Relaxed structures from a DFT study of an O vacancy near the interface of amorphous Al2O3 on bixbyite In2O3(001)

They can include metastable forms and reference structures, such as a clean host or a free molecule. Learned potentials proposed many of the starting structures, and made any amorphous part.

A periodic cell (Al44In48O137, charge +2), relaxed in r2SCAN:
229
Lattice="10.1571 0 0 0 10.1571 0 0 0 26.5713" pbc="T T T"
O 6.552 4.146 0.052
O 2.02 4.562 0.347
O 3.917 9.545 0.348
In 2.715 7.844 0.983
In 7.918 2.777 1.11
In 0.117 5.02 1.119
In 0.246 9.902 1.091
In 5.337 0.633 1.246
In 7.641 7.803 1.173
In 2.743 2.814 1.286
In 5.379 5.482 1.27
O 9.335 1.303 2.083
O 6.336 9.144 2.139
O 4.256 4.068 2.246
O 1.236 6.492 2.153
O 4.036 6.831 2.344
O 1.747 9.215 2.419
O 8.77 4.178 2.488
O 6.827 6.374 2.538
O 9.108 8.709 2.491
O 3.702 1.359 2.56
O 6.545 1.794 2.616
O 1.397 3.669 2.715
In 7.84 0.156 3.33
In 2.694 5.275 3.328
In 10.004 2.69 3.697
In 0.494 7.78 3.669
In 5.548 7.782 3.68
In 4.946 2.688 3.78
In 2.7 0.159 4.006
In 7.802 5.228 4.076
O 1.366 1.689 4.833
O 6.468 3.675 4.849
O 9.127 6.803 4.818
O 4.019 8.712 4.777
O 8.768 1.268 4.87
O 3.676 4.136 4.918
O 1.744 6.349 4.897
O 6.815 9.19 4.868
O 6.325 6.43 5.249
O 1.276 9.098 5.219
O 4.125 1.325 5.289
O 9.214 4.021 5.274
In 0.164 0.464 6.213
In 2.7 2.685 6.219
In 7.79 2.671 6.238
In 0.172 5.564 6.229
In 2.683 7.753 6.23
In 7.768 7.753 6.214
In 5.239 9.936 6.22
In 5.234 4.88 6.251
O 6.357 1.319 7.181
O 1.276 4.014 7.207
O 4.108 6.402 7.228
O 9.206 9.075 7.192
O 1.733 1.238 7.576
O 9.121 1.674 7.637
O 6.792 4.083 7.584
O 8.725 6.317 7.58
O 6.421 8.689 7.649
O 3.661 9.158 7.561
O 4.028 3.624 7.686
O 1.344 6.778 7.674
In 7.775 0.101 8.389
In 2.691 5.197 8.434
In 0.508 2.643 8.73
In 5.567 2.646 8.763
In 4.884 7.726 8.765
In 9.928 7.72 8.777
In 2.667 0.096 9.091
In 7.759 5.192 9.108
O 9.119 3.6 9.828
O 6.791 1.198 9.91
O 4.029 1.644 9.927
O 6.405 6.758 9.944
O 1.322 8.682 9.903
O 1.727 4.052 9.979
O 3.65 6.293 10.007
O 8.689 9.123 9.972
O 1.235 1.283 10.349
O 6.365 3.994 10.345
O 4.081 9.061 10.316
O 9.154 6.371 10.388
In 7.801 2.598 11.217
In 0.156 4.802 11.245
In 5.234 0.397 11.265
In 2.67 2.587 11.295
In 5.247 5.533 11.333
In 2.688 7.738 11.29
In 0.103 9.893 11.286
In 7.701 7.703 11.363
O 4.11 3.947 12.184
O 9.162 1.243 12.334
O 1.24 6.334 12.3
O 6.239 9.002 12.311
O 6.44 1.662 12.567
O 8.808 3.996 12.556
O 9.08 8.672 12.703
O 1.673 9.086 12.676
O 3.592 1.185 12.81
O 1.407 3.554 12.77
O 4.007 6.819 12.761
O 6.692 6.252 12.868
In 2.725 5.187 13.359
In 7.624 0.004 13.467
In 4.904 2.589 13.697
In 10.026 2.551 13.797
In 0.431 7.631 13.77
In 7.966 5.113 14.09
In 5.4 7.646 14.135
In 2.587 10.116 14.258
O 6.567 3.561 14.729
O 8.929 6.812 14.836
O 4.008 4.337 14.853
O 6.95 8.79 14.981
O 8.687 1.069 15.121
O 5.825 1.177 15.147
O 1.124 1.328 15.061
O 2.049 6.234 15.171
O 4.136 9.059 15.157
O 9.286 3.904 15.258
O 1.122 8.821 15.462
Al 7.278 2.076 15.602
Al 5.583 4.532 15.917
Al 8.117 7.957 15.908
Al 10.155 0.156 16.095
O 5.492 6.32 16.062
Al 4.804 0.188 16.194
Al 3.007 4.978 16.262
O 3.411 1.253 16.423
O 1.576 3.871 16.408
Al 10.088 4.679 16.6
Al 1.613 7.337 16.594
Al 1.887 2.08 16.659
O 7.182 4.723 16.856
O 9.155 9.051 16.857
O 0.064 6.395 17.091
O 4.392 4.016 17.2
O 7.166 2.17 17.319
O 0.64 1.074 17.508
O 2.822 6.259 17.533
O 7.578 7.447 17.555
O 5.708 9.915 17.691
Al 6.409 6.08 17.769
Al 9.629 7.778 18.136
O 1.254 8.294 18.106
O 9.503 3.979 18.158
Al 7.693 3.658 18.29
O 2.144 2.749 18.61
Al 6.547 8.595 18.567
Al 6.574 1.133 18.655
Al 3.906 3.196 18.657
O 6.68 4.894 19.162
O 5.707 7.171 19.172
Al 1.094 1.158 19.259
Al 0.72 3.788 19.272
Al 2.748 6.032 19.251
O 4.934 1.911 19.381
O 7.4 9.853 19.501
O 7.498 2.371 19.642
O 2.665 0.311 19.682
O 3.808 4.642 19.699
Al 1.778 8.908 19.655
O 9.09 7.681 19.839
O 1.288 5.271 19.945
O 0.271 9.836 19.982
O 0.207 2.402 20.215
O 2.415 7.422 20.364
Al 5.97 5.768 20.553
Al 8.758 9.512 20.677
Al 4.002 1.02 20.79
Al 6.468 2.628 21.02
Al 8.654 6.902 21.39
Al 3.869 4.356 21.491
O 4.508 6.29 21.465
O 3.237 2.531 21.59
O 5.595 4.061 21.571
O 5.644 1.225 21.723
Al 9.318 2.367 21.664
O 7.367 5.804 21.652
Al 1.643 6.272 21.707
O 3.769 9.575 21.817
O 7.91 8.447 21.926
O 9.142 0.619 22.005
O 7.799 3.061 22.087
O 10.082 6.204 22.139
Al 4.02 7.797 22.242
O 2.428 4.764 22.403
O 0.176 3.449 22.62
Al 1.885 2.937 22.8
O 1.508 1.056 22.915
O 2.409 7.437 22.894
Al 6.989 4.374 23.061
Al 2.962 0.099 23.226
Al 0.02 0.17 23.41
Al 6.948 8.409 23.449
Al 5.776 1.248 23.502
Al 10.009 5.007 23.511
O 5.216 7.903 23.585
O 0.12 8.659 23.959
O 6.951 10.132 24.039
O 4.154 1.001 24.136
O 6.14 2.861 24.076
O 6.148 5.529 24.11
O 8.439 4.763 24.177
O 7.961 7.455 24.5
O 1.774 3.265 24.588
O 0.941 5.917 24.609
Al 1.783 7.804 24.593
O 2.505 9.457 24.673
O 9.547 1.165 24.782
Al 4.868 6.478 24.9
O 4.154 4.683 25.262
Al 2.387 4.976 25.278
Al 7.485 5.848 25.313
Al 7.992 0.462 25.413
Al 9.46 7.868 25.43
O 3.166 6.895 25.494
Al 0.555 2.356 25.569
Al 5.304 3.352 25.556
Al 3.275 0.559 25.769
O 6.045 6.797 26.308
O 0.908 8.147 26.328
O 8.651 9.252 26.345
O 4.272 2.098 26.44
O 1.648 1.263 26.534
O 6.968 1.308 26.493
O 9.648 3.324 26.536
O 8.828 6.409 26.568

A periodic cell (Al44In48O137, charge +2), relaxed in HSE06:
229
Lattice="10.1571 0 0 0 10.1571 0 0 0 26.5713" pbc="T T T"
O 8.833 6.425 -0.002
O 6.511 4.102 0.11
O 2.006 4.537 0.34
O 3.911 9.554 0.369
In 2.719 7.849 0.995
In 7.913 2.766 1.125
In 0.121 5.003 1.135
In 0.247 9.905 1.112
In 7.658 7.802 1.191
In 5.34 0.628 1.257
In 2.752 2.814 1.298
In 5.392 5.479 1.291
O 9.337 1.3 2.103
O 6.346 9.138 2.145
O 1.234 6.48 2.164
O 4.247 4.078 2.264
O 4.04 6.83 2.346
O 1.745 9.213 2.429
O 8.771 4.172 2.498
O 6.833 6.377 2.55
O 9.114 8.712 2.508
O 3.705 1.363 2.572
O 6.539 1.778 2.631
O 1.401 3.665 2.723
In 7.842 0.157 3.343
In 2.693 5.271 3.338
In 10.01 2.688 3.707
In 0.5 7.774 3.677
In 5.554 7.784 3.687
In 4.947 2.69 3.788
In 2.705 0.16 4.015
In 7.809 5.227 4.085
O 1.372 1.687 4.843
O 9.134 6.798 4.827
O 4.027 8.716 4.781
O 8.776 1.27 4.876
O 6.471 3.677 4.854
O 3.683 4.133 4.93
O 1.75 6.352 4.903
O 6.817 9.187 4.874
O 1.284 9.098 5.222
O 4.129 1.324 5.294
O 9.219 4.022 5.278
O 6.333 6.429 5.253
In 0.171 0.465 6.217
In 2.707 2.685 6.227
In 7.795 2.672 6.241
In 0.178 5.564 6.235
In 2.689 7.754 6.233
In 7.772 7.754 6.218
In 5.244 9.939 6.224
In 5.24 4.882 6.254
O 6.365 1.321 7.182
O 1.287 4.017 7.212
O 4.113 6.404 7.232
O 9.207 9.079 7.191
O 1.737 1.242 7.582
O 9.13 1.675 7.635
O 6.798 4.085 7.584
O 8.734 6.323 7.584
O 6.424 8.696 7.649
O 3.667 9.158 7.562
O 4.037 3.629 7.69
O 1.349 6.777 7.672
In 7.781 0.105 8.386
In 2.698 5.199 8.435
In 0.514 2.647 8.731
In 5.576 2.651 8.762
In 4.889 7.73 8.764
In 9.938 7.724 8.774
In 2.675 0.1 9.092
In 7.767 5.194 9.107
O 9.127 3.605 9.827
O 6.8 1.208 9.902
O 4.038 1.647 9.93
O 6.409 6.758 9.94
O 1.33 8.688 9.902
O 1.729 4.056 9.978
O 3.656 6.302 10.004
O 8.705 9.129 9.96
O 1.249 1.287 10.345
O 6.373 4 10.34
O 4.087 9.067 10.312
O 9.159 6.373 10.381
In 7.806 2.604 11.213
In 0.162 4.809 11.242
In 5.244 0.404 11.256
In 2.676 2.594 11.294
In 5.251 5.537 11.327
In 2.696 7.744 11.288
In 7.708 7.712 11.346
In 0.111 9.9 11.277
O 4.113 3.958 12.184
O 9.171 1.25 12.326
O 1.248 6.337 12.302
O 6.263 9.018 12.284
O 8.816 4.002 12.546
O 6.446 1.665 12.559
O 9.087 8.68 12.682
O 1.679 9.09 12.67
O 3.595 1.2 12.811
O 1.41 3.559 12.764
O 4.011 6.821 12.757
O 6.693 6.256 12.856
In 2.73 5.191 13.36
In 7.636 0.008 13.453
In 4.912 2.593 13.688
In 10.03 2.556 13.789
In 0.426 7.64 13.751
In 7.962 5.11 14.072
In 5.406 7.647 14.123
In 2.59 10.119 14.249
O 6.563 3.572 14.725
O 8.926 6.808 14.806
O 3.998 4.327 14.854
O 1.115 1.313 15.049
O 6.96 8.783 14.952
O 8.678 1.071 15.108
O 5.821 1.196 15.146
O 4.151 9.074 15.122
O 9.278 3.901 15.242
O 2.042 6.209 15.172
O 1.122 8.802 15.446
Al 7.277 2.083 15.602
Al 5.57 4.53 15.919
Al 8.118 7.947 15.886
Al -0.001 0.144 16.084
O 5.495 6.316 16.056
Al 4.805 0.192 16.179
Al 2.99 4.961 16.261
O 3.397 1.234 16.4
O 1.561 3.851 16.407
Al 10.075 4.663 16.594
Al 1.59 7.313 16.586
Al 1.882 2.063 16.652
O 9.154 9.04 16.834
O 7.165 4.713 16.86
O 0.04 6.382 17.077
O 4.373 4.006 17.198
O 7.162 2.165 17.319
O 0.643 1.055 17.498
O 2.797 6.242 17.53
O 7.577 7.448 17.536
O 5.706 9.917 17.679
Al 6.405 6.082 17.763
O 9.487 3.966 18.149
Al 9.611 7.769 18.123
O 1.236 8.274 18.098
Al 7.674 3.656 18.289
O 2.132 2.731 18.606
Al 6.551 8.599 18.552
Al 6.558 1.135 18.653
Al 3.889 3.192 18.659
O 6.671 4.901 19.16
Al 2.712 6.016 19.246
O 5.719 7.176 19.16
Al 1.085 1.147 19.253
Al 0.705 3.77 19.259
O 4.91 1.9 19.379
O 7.39 9.856 19.495
O 7.467 2.377 19.642
Al 1.755 8.895 19.645
O 2.647 0.295 19.694
O 3.789 4.638 19.696
O 9.07 7.682 19.828
O 1.265 5.25 19.932
O 0.255 9.828 19.966
O 0.19 2.388 20.204
O 2.381 7.407 20.359
Al 5.967 5.777 20.548
Al 8.75 9.51 20.669
Al 3.987 1.02 20.795
Al 6.455 2.636 21.028
O 4.503 6.305 21.449
Al 8.652 6.903 21.383
Al 3.86 4.356 21.482
O 3.226 2.533 21.592
O 5.586 4.07 21.575
O 7.364 5.808 21.649
O 5.629 1.238 21.731
Al 9.313 2.363 21.662
Al 1.648 6.281 21.716
O 3.771 9.577 21.83
O 7.913 8.448 21.925
O 9.15 0.615 22.004
O 7.793 3.059 22.089
O 10.084 6.213 22.134
Al 4.028 7.799 22.255
O 2.424 4.767 22.397
O 0.172 3.452 22.607
Al 1.877 2.938 22.799
O 1.511 1.058 22.928
O 2.418 7.44 22.9
Al 6.994 4.378 23.068
Al 2.966 0.104 23.238
Al 0.022 0.176 23.418
Al 6.951 8.423 23.448
Al 5.772 1.259 23.508
Al 10.022 5.012 23.503
O 5.228 7.896 23.589
O 0.133 8.669 23.975
O 6.95 10.143 24.044
O 4.154 1.008 24.149
O 6.142 2.866 24.091
O 6.161 5.53 24.124
O 8.45 4.788 24.172
O 7.97 7.489 24.507
O 1.753 3.273 24.583
O 0.955 5.921 24.602
Al 1.794 7.806 24.603
O 2.519 9.457 24.683
O 9.545 1.169 24.787
Al 4.873 6.465 24.916
O 4.15 4.68 25.253
Al 2.384 4.972 25.28
Al 7.503 5.893 25.295
Al 7.994 0.461 25.421
Al 9.474 7.888 25.443
O 3.173 6.893 25.511
Al 0.552 2.361 25.581
Al 5.296 3.35 25.57
Al 3.274 0.563 25.783
O 6.056 6.777 26.317
O 0.92 8.152 26.341
O 8.666 9.262 26.363
O 1.644 1.268 26.545
O 6.974 1.29 26.515
O 4.266 2.094 26.452
O 9.638 3.317 26.553

A periodic cell (Al44In48O137, charge +2), relaxed in HSE06:
229
Lattice="10.1571 0 0 0 10.1571 0 0 0 26.5713" pbc="T T T"
O 8.796 6.38 0.005
O 6.473 4.047 0.124
O 1.958 4.494 0.337
O 3.877 9.498 0.356
In 2.683 7.801 0.989
In 7.876 2.708 1.115
In 0.086 4.959 1.146
In 0.215 9.859 1.099
In 7.628 7.773 1.194
In 5.298 0.581 1.252
In 2.723 2.778 1.288
In 5.364 5.446 1.295
O 9.309 1.262 2.091
O 6.317 9.107 2.142
O 4.213 4.043 2.25
O 1.205 6.45 2.154
O 4.012 6.798 2.346
O 1.721 9.183 2.419
O 8.736 4.133 2.493
O 6.806 6.349 2.542
O 9.089 8.685 2.495
O 3.679 1.335 2.562
O 6.509 1.745 2.615
O 1.376 3.638 2.716
In 7.823 0.138 3.336
In 2.667 5.248 3.333
In 9.983 2.668 3.699
In 0.488 7.762 3.669
In 5.529 7.766 3.683
In 4.932 2.677 3.776
In 2.68 0.149 4.007
In 7.798 5.218 4.078
O 1.359 1.686 4.838
O 6.456 3.671 4.836
O 9.118 6.794 4.805
O 4.013 8.719 4.766
O 8.757 1.266 4.869
O 3.672 4.131 4.917
O 1.738 6.351 4.888
O 6.799 9.185 4.856
O 6.327 6.43 5.242
O 1.269 9.098 5.213
O 4.114 1.327 5.28
O 9.214 4.022 5.266
In 0.168 0.479 6.218
In 2.699 2.693 6.221
In 7.791 2.683 6.232
In 5.232 4.889 6.242
In 0.173 5.568 6.22
In 2.684 7.763 6.219
In 7.766 7.766 6.202
In 5.24 9.956 6.207
O 6.354 1.345 7.179
O 1.285 4.031 7.209
O 4.109 6.422 7.208
O 9.197 9.099 7.165
O 8.745 6.342 7.549
O 3.662 9.185 7.544
O 1.735 1.265 7.579
O 9.132 1.7 7.633
O 6.806 4.106 7.559
O 1.354 6.79 7.65
O 6.424 8.736 7.617
O 4.037 3.647 7.676
In 7.77 0.141 8.375
In 2.698 5.22 8.421
In 0.518 2.677 8.741
In 4.886 7.773 8.733
In 9.954 7.755 8.735
In 5.587 2.685 8.756
In 2.699 0.148 9.088
In 7.789 5.219 9.076
O 9.141 3.643 9.837
O 6.427 6.793 9.825
O 6.814 1.255 9.922
O 4.045 1.712 9.937
O 1.337 8.734 9.86
O 8.721 9.174 9.913
O 1.738 4.103 9.988
O 3.66 6.344 9.972
O 1.28 1.34 10.347
O 6.385 4.031 10.303
O 9.207 6.41 10.329
O 4.098 9.127 10.304
In 7.814 2.671 11.231
In 2.688 7.779 11.242
In 0.117 9.961 11.229
In 5.239 0.5 11.277
In 2.7 2.665 11.322
In 0.174 4.856 11.266
In 5.266 5.579 11.252
In 7.732 7.749 11.255
O 4.147 4.032 12.197
O 6.292 9.101 12.216
O 9.216 1.319 12.327
O 1.277 6.381 12.327
O 6.467 1.76 12.622
O 8.821 4.054 12.57
O 6.772 6.32 12.598
O 9.098 8.745 12.608
O 1.67 9.137 12.607
O 4.019 6.918 12.712
O 3.65 1.294 12.844
O 1.437 3.612 12.799
In 7.705 0.082 13.4
In 2.784 5.268 13.401
In 0.396 7.704 13.726
In 10.052 2.62 13.833
In 4.962 2.738 13.784
In 5.495 7.777 13.896
In 7.894 5.207 14.042
In 2.596 10.118 14.148
O 8.938 6.858 14.708
O 6.675 3.627 14.92
O 4.103 4.467 14.866
O 6.932 8.942 14.858
O 8.731 1.125 15.11
O 1.238 1.316 15.117
O 4.106 9.224 15.198
O 5.767 1.304 15.251
O 9.312 3.953 15.266
O 2.181 6.229 15.251
O 6.29 6.355 15.36
O 1.162 8.8 15.416
Al 7.298 2.077 15.659
Al 7.864 7.803 15.755
Al 10.153 0.064 16.059
Al 5.861 4.764 16.095
Al 4.768 0.297 16.277
Al 3.086 4.973 16.311
O 1.65 3.845 16.457
Al 10.145 4.609 16.625
Al 1.636 7.282 16.615
Al 1.857 2.047 16.741
O 9.081 8.944 16.662
O 3.57 1.54 16.893
O 0.077 6.325 17.003
O 4.541 4.149 17.185
O 7.288 4.797 17.257
O 7.214 2.09 17.4
O 0.599 0.974 17.505
O 7.516 7.467 17.489
O 2.889 6.266 17.646
O 5.657 9.825 17.723
Al 9.538 7.709 17.944
O 1.122 8.277 18.053
O 9.593 3.89 18.21
Al 3.926 2.934 18.361
Al 7.813 3.453 18.44
O 2.087 2.636 18.635
Al 7.368 6.022 18.561
Al 6.489 8.479 18.55
Al 6.566 1.003 18.696
Al 1.007 1.079 19.256
Al 0.809 3.716 19.33
O 4.958 1.794 19.378
Al 2.993 5.946 19.401
O 6.051 6.985 19.396
O 8.84 6.873 19.481
O 7.352 9.702 19.512
O 3.874 4.333 19.599
O 7.017 4.605 19.638
Al 1.616 8.809 19.63
O 2.52 0.196 19.717
O 7.57 2.111 19.746
O 1.478 5.128 20.047
O 0.058 9.668 19.962
O 0.181 2.329 20.25
O 2.24 7.388 20.365
Al 5.904 5.612 20.716
Al 3.963 0.915 20.758
Al 8.621 9.688 20.782
Al 6.42 2.657 20.98
O 4.257 6.279 21.09
Al 8.6 6.735 21.283
Al 3.726 4.034 21.353
O 3.138 2.334 21.589
O 5.619 1.219 21.713
Al 9.251 2.384 21.666
O 5.458 4.023 21.671
Al 1.631 6.137 21.687
O 8.023 8.363 21.811
O 3.751 9.512 21.803
O 7.213 5.88 21.887
O 9.078 0.659 22.083
O 7.742 3.115 22.059
O 10.038 6.097 22.079
Al 3.934 7.716 22.146
O 2.452 4.611 22.422
O 0.131 3.404 22.643
Al 1.823 2.849 22.846
O 2.392 7.306 22.89
O 1.46 0.986 22.96
Al 2.943 0.051 23.212
Al 6.951 4.296 23.164
Al 6.952 8.262 23.339
O 5.216 7.721 23.412
Al 10.141 0.128 23.461
Al 5.752 1.177 23.486
Al 9.958 4.968 23.511
O 0.1 8.611 23.964
O 6.917 10.01 23.981
O 4.131 0.947 24.13
O 6.144 2.769 24.115
O 8.416 4.71 24.228
O 6.111 5.413 24.219
O 7.949 7.399 24.473
O 1.708 3.187 24.616
O 0.917 5.858 24.584
Al 1.769 7.734 24.583
O 2.513 9.378 24.648
O 9.486 1.101 24.818
Al 4.818 6.379 24.921
O 4.093 4.602 25.268
Al 2.335 4.893 25.27
Al 7.467 5.837 25.334
Al 7.923 0.362 25.398
Al 9.441 7.822 25.432
O 3.141 6.835 25.501
Al 0.497 2.294 25.607
Al 5.266 3.291 25.573
Al 3.239 0.499 25.767
O 6.011 6.747 26.315
O 0.89 8.097 26.32
O 8.619 9.185 26.346
O 4.223 2.034 26.439
O 1.603 1.193 26.54
O 6.925 1.215 26.494
O 9.599 3.268 26.566

A periodic cell (Al44In48O137, charge +1, net moment 1 μB), relaxed in HSE06:
229
Lattice="10.1571 0 0 0 10.1571 0 0 0 26.5713" pbc="T T T"
O 6.447 4.004 0.176
O 1.974 4.489 0.286
O 3.889 9.505 0.365
In 2.699 7.804 0.976
In 7.886 2.706 1.132
In 0.107 4.952 1.122
In 0.23 9.866 1.093
In 7.638 7.772 1.164
In 5.312 0.587 1.257
In 2.73 2.785 1.27
In 5.388 5.446 1.301
O 9.326 1.261 2.109
O 1.217 6.445 2.148
O 6.332 9.105 2.136
O 4.207 4.055 2.252
O 4.027 6.806 2.337
O 1.728 9.186 2.419
O 8.748 4.144 2.493
O 6.822 6.361 2.542
O 9.095 8.683 2.483
O 3.679 1.345 2.562
O 6.511 1.742 2.637
O 1.378 3.644 2.694
In 7.834 0.136 3.338
In 2.669 5.254 3.331
In 9.987 2.682 3.702
In 0.49 7.765 3.66
In 5.535 7.779 3.681
In 4.926 2.685 3.78
In 2.675 0.162 4.009
In 7.8 5.231 4.08
O 1.356 1.702 4.843
O 6.449 3.688 4.836
O 9.115 6.813 4.811
O 4.012 8.73 4.765
O 8.753 1.279 4.875
O 3.664 4.139 4.92
O 1.734 6.362 4.885
O 6.797 9.197 4.86
O 6.323 6.443 5.242
O 1.259 9.114 5.211
O 4.104 1.339 5.287
O 9.209 4.036 5.268
In 0.156 0.494 6.228
In 2.688 2.707 6.235
In 7.778 2.697 6.237
In 5.221 4.905 6.247
In 0.161 5.589 6.229
In 2.674 7.778 6.221
In 7.757 7.782 6.215
In 5.23 9.968 6.216
O 6.341 1.361 7.185
O 1.268 4.049 7.211
O 4.093 6.438 7.202
O 9.183 9.12 7.181
O 3.64 9.204 7.548
O 1.713 1.283 7.589
O 9.114 1.722 7.641
O 6.792 4.121 7.561
O 8.729 6.36 7.556
O 6.406 8.752 7.625
O 4.022 3.666 7.68
O 1.334 6.817 7.65
In 7.752 0.165 8.399
In 2.676 5.24 8.434
In 4.857 7.791 8.746
In 0.491 2.7 8.759
In 5.564 2.699 8.771
In 9.941 7.779 8.759
In 2.666 0.16 9.104
In 7.76 5.242 9.087
O 6.401 6.817 9.831
O 6.781 1.277 9.938
O 4.007 1.723 9.934
O 9.104 3.656 9.866
O 1.314 8.757 9.893
O 8.71 9.206 9.933
O 1.699 4.121 9.985
O 3.625 6.379 9.961
O 6.355 4.059 10.3
O 9.175 6.429 10.327
O 4.071 9.145 10.316
O 1.236 1.355 10.358
In 5.189 0.521 11.307
In 2.66 2.673 11.333
In 7.765 2.704 11.27
In 0.119 4.87 11.289
In 5.233 5.599 11.264
In 2.667 7.814 11.287
In 7.707 7.784 11.264
In 0.098 9.99 11.295
O 4.118 4.027 12.169
O 6.268 9.127 12.228
O 1.221 6.416 12.319
O 9.153 1.355 12.384
O 6.405 1.796 12.629
O 8.731 4.11 12.624
O 6.774 6.361 12.595
O 9.07 8.76 12.633
O 4.005 6.867 12.675
O 1.649 9.171 12.67
O 3.593 1.299 12.845
O 1.345 3.639 12.756
In 7.652 0.11 13.426
In 2.724 5.261 13.351
In 4.897 2.717 13.825
In 0.366 7.718 13.76
In 9.965 2.716 13.889
In 5.494 7.74 13.909
In 7.823 5.291 14.132
In 2.537 0.052 14.263
O 3.854 4.282 14.819
O 8.906 6.947 14.855
O 6.961 8.934 14.883
O 4.12 9.022 14.99
O 1.017 1.378 15.079
O 6.642 3.556 15.073
O 8.633 1.102 15.22
O 5.755 1.212 15.193
O 2.049 6.244 15.203
O 6.085 6.154 15.248
O 9.278 4.13 15.3
O 1.08 8.853 15.457
Al 7.198 1.989 15.764
Al 7.981 8.024 15.928
Al 4.731 0.116 16.072
Al 10.092 0.152 16.088
Al 5.899 4.724 16.211
Al 2.988 4.921 16.227
O 3.303 1.143 16.253
O 1.55 3.857 16.427
Al 1.588 7.331 16.581
Al 1.872 2.053 16.714
Al 10.132 4.749 16.679
O 9.121 9.014 16.914
O 4.531 4.107 17.184
O 0.088 6.47 17.199
O 7.328 4.874 17.373
O 7.06 7.592 17.371
O 0.622 1.009 17.536
O 7.175 2.053 17.532
O 2.863 6.198 17.533
O 5.487 9.862 17.607
O 1.459 8.409 18.095
O 9.616 3.833 18.208
Al 7.86 3.465 18.377
Al 7.453 6.272 18.434
Al 9.808 8.081 18.351
O 2.364 2.741 18.465
Al 5.925 8.347 18.544
Al 4.077 3.181 18.612
Al 6.446 0.845 18.725
Al 0.908 3.499 19.24
Al 2.822 5.79 19.224
Al 0.76 0.622 19.273
Al 2.715 8.685 19.307
O 4.954 1.808 19.389
O 6.015 6.678 19.384
O 8.802 6.923 19.439
O 6.806 9.447 19.596
O 9.713 9.478 19.615
O 6.837 3.984 19.702
O 2.458 0.205 19.797
O 4.01 4.541 19.764
O 1.423 5.002 19.949
O 7.693 1.493 19.994
O 0.273 2.12 20.148
O 2.507 7.216 20.271
Al 5.947 5.425 20.705
Al 8.229 9.851 20.665
Al 3.976 1.004 20.827
Al 6.528 2.599 20.93
Al 8.595 6.82 21.267
Al 9.291 2.26 21.566
O 3.182 2.479 21.595
Al 3.849 4.262 21.59
O 4.508 6.14 21.578
O 5.598 1.227 21.737
O 7.376 5.693 21.728
Al 1.679 6.205 21.653
O 5.548 3.912 21.811
O 7.882 8.394 21.798
O 3.801 9.489 21.797
O 9.181 0.537 22.011
O 10.089 6.192 22.009
O 7.809 2.966 22.095
Al 4.057 7.691 22.264
O 0.16 3.4 22.465
O 2.392 4.705 22.457
Al 1.824 2.853 22.777
O 2.41 7.399 22.839
O 1.515 0.975 22.933
Al 7.01 4.232 23.123
Al 2.971 0.007 23.212
Al 0.025 0.099 23.41
Al 10.024 4.971 23.391
Al 6.971 8.341 23.381
Al 5.769 1.207 23.491
O 5.256 7.806 23.587
O 0.145 8.603 23.969
O 6.953 10.064 23.995
O 4.145 0.94 24.127
O 6.211 2.749 24.18
O 8.499 4.711 24.167
O 6.192 5.412 24.18
O 1.663 3.22 24.548
O 0.932 5.891 24.535
O 7.996 7.428 24.452
Al 1.791 7.727 24.556
O 2.537 9.369 24.666
O 9.526 1.099 24.775
Al 4.884 6.372 24.903
O 4.12 4.587 25.194
Al 2.354 4.914 25.215
Al 7.55 5.853 25.257
Al 7.97 0.394 25.395
Al 9.488 7.827 25.422
O 3.172 6.811 25.465
Al 0.505 2.305 25.572
Al 5.28 3.286 25.58
Al 3.257 0.499 25.76
O 6.064 6.721 26.309
O 0.924 8.095 26.33
O 8.66 9.194 26.333
O 4.236 2.029 26.439
O 1.619 1.213 26.52
O 6.972 1.189 26.536
O 9.607 3.25 26.568
O 8.833 6.379 26.55
